Q: What does r2SCAN+rVV10 shifted to the HSE06 gap give for In<sub>2</sub>Sn<sub>2</sub>S<sub>5</sub> (C2/m)?
A: The calculated absorption edge offset above E<sub>g</sub> is 0.17 eV, the threshold energy for direct absorption of 10 per micrometer is 2.18 eV, the direct absorption coefficient at 589 nm is 8.4 per μm and the ideal solar cell efficiency for a 0.5 μm thick absorber with direct absorption only is 22.4 %.

Q: What does r²SCAN give for HfPtCuGa (F-43m)?
A: The CIE 1976 lightness is 76, the color coordinate a* is 7, the b* (CIELAB color) is 7 and the chroma C* is 10.

Q: What does r2SCAN+U give for Fe(SeO<sub>3</sub>)<sub>2</sub> (P2<sub>1</sub>/c)?
A: The average electron effective mass is 2.40 m_e.

Q: What does r2SCAN+rVV10 shifted to the HSE06 gap give for LaMgInTe<sub>3</sub> (Cmcm)?
A: The calculated absorption edge offset above E<sub>g</sub> is 0.56 eV, the threshold energy for direct absorption of 10 per micrometer is 2.62 eV, the direct absorption coefficient at 589 nm is 0.49 per μm and the ideal solar cell efficiency for a 0.5 μm thick absorber with direct absorption only is 13.8 %.